First-principles data

formula; symmetry; system; method; remark; static k value; expt.
alpha-CsCl; Pm-3m; +1% biaxial strain in the (111) plane; DFT (PBEsol); -; 8.8; unstrained CsCl (Pm-3m): static permittivity 7.2 (infrared reflectivity oscillator fit)
HfTiO4 (hafnium titanate); #11; -; DFT (PBE); -; 21.4; HfTiO4 (phase not stated): static permittivity 34.6 (ceramic, furnace-cooled (low) form)
GaAs (gallium(III) arsenide); #216; using the GaP cell parameters; DFT (PBEsol); -; 13.3; unstrained GaAs (zincblende, F-43m): static permittivity 13.1 (298 K)
BaCl2 (barium chloride); #62; under biaxial strain of -1.5% in the (100) plane; DFT (PBEsol); -; 10.1; unstrained BaCl2 (Pnma): static permittivity 11.4 (298 K, at 60 MHz)
wurtzite aluminum nitride; #186; under +1.2% shear between [0001] and [1-100]; r2SCAN+D3(BJ)-ATM; -; 8.1; unstrained AlN (P63mc): static permittivity 9.1 (zero frequency)
Y2InN3; I4/mmm; -; DFT (PBEsol); doubtful; 59.8; -
TaNbN2; #44; -; DFT (PBEsol); doubtful; 25.2; -
GaAlN2; P3m1; +1% biaxial strain in the (0001) plane; DFT (PBEsol); -; 9.6; -
rock-salt SrTe; Fm-3m; -; DFT (PBE); -; 11.9; -
MgZn3O4; P3m1; +2% biaxial strain in the (0001) plane; DFT (PBEsol); doubtful; 9.3; -
MgCdZnO3; Imm2; -; DFT (PBE); doubtful; 9.9; -
cubic STO; #221; at 4 GPa; DFT (PBEsol); -; 909.4; SrTiO3 (cubic, Pm-3m) at ambient pressure: static permittivity 310
HfZrGe2O8; #119; under biaxial strain of -4.5% in the (001) plane, other dimensions fixed; DFT (PBEsol); -; 14.2; -
Hf3ZrO8; #38; -; DFT (PBEsol); -; 58.0; -
MgHgZn2S4; #156; -; DFT (PBE); doubtful; 11.0; -
hexagonal gallium(III) nitride; -; -; DFT (PBE); -; 10.9; static permittivity 8.9 (300 K)